DFT results

With DD-PBE0 on HSE06 geometries, we obtain for a C-on-O substitution neighboring a Ga-on-Zr substitution in monoclinic zirconium dioxide (space group #14) (charge +2, spin 1/2, on the O site with 3 Zr at a mean 2.09 Å, about C1 symmetry, nucleus: Zr with 7 O at 2.05 to 2.28 Å, 3.11 Å from the atom with the most spin) (remark: the isotropic part lacks core polarization) an axial hyperfine parameter b of ⁹¹Zr (defined by A∥ = a + 2b) of -1.62 MHz.

With hybrid DFT (HSE06), we obtain for La on Zr's site next to Ti on Hf's site in HfZrO4 (space group Pc) (polar orthorhombic phase, Hf and Zr in alternate (001) planes, charge -2, spin 1/2, about C1 symmetry, nucleus: Zr with 7 O at 2.05 to 2.26 Å, 3.47 Å from the atom with the most spin) (remark: hardly checked against measurements for such a metal; the isotropic part lacks core polarization) an axial hyperfine parameter b of ⁹¹Zr (defined by A∥ = a + 2b) of -0.24 MHz.

With PBEsol on HSE06 geometries, we obtain for N on O's site in ZrSiO4 (space group I41/amd) (charge +3, spin 1, about C1 symmetry, nucleus: Zr with 8 O at 2.02 to 2.71 Å, 3.68 Å from the atom with the most spin) (remark: this charge is never the stable one; a lower, rearranged state exists; the isotropic part lacks core polarization) an axial hyperfine parameter b of ⁹¹Zr (defined by A∥ = a + 2b) of -0.71 MHz.

Calculations on Zr on Hf's site next to Zr on Hf's site in monoclinic HfO2 (space group P21/c) (charge -1, spin 1/2, about C1 symmetry, nucleus: Zr with 7 O at 2.10 to 2.27 Å, part of the defect, 3.29 Å from the atom with the most spin) with DD-PBE0 on HSE06 geometries (remark: hardly checked against measurements for such a metal; the orbital term is left out, and may be large; the isotropic part lacks core polarization) yield an axial hyperfine parameter b of ⁹¹Zr (defined by A∥ = a + 2b) of -9.61 MHz.